Calculated properties

Ir5Zr4Mg (No. 123) by r²SCAN → R at λ = 450 nm 42 %, R at λ = 550 nm 43 %, R at λ = 633 nm 52 %, R at λ = 650 nm 55 %